Calculated properties

Task: estimate the r2SCAN result for the (210) surface of Co2HfAl [Fm-3m].
Answer: E_vac − EF 3.97 eV

Task: estimate the r2SCAN result for an InPr2Ge2(201) slab [P4/mbm].
Answer: E_vac − EF 3.57 eV

Q: What does r2SCAN give for a Hg3Dy(0001) slab [P63/mmc]?
A: The E_vac − EF is 3.88 eV.

Task: estimate the r2SCAN result for a Ni4Co3Hf2(20-1) slab [C2/m].
Answer: E_vac − EF 4.13 eV

Q: What does r2SCAN give for a CoFe5Ge6(101) slab [P2/m]?
A: The E_vac − EF is 4.51 eV.

Q: What does r2SCAN give for an Ir3Mo(221) slab [Pm-3m]?
A: The E_vac − EF is 4.90 eV.

Q: What does r2SCAN give for the (111) surface of UVC2 [Pnma]?
A: The E_vac − EF is 3.44 eV.

Task: estimate the r2SCAN result for an In5Pd7(40-1) slab [C2/m].
Answer: E_vac − EF 4.50 eV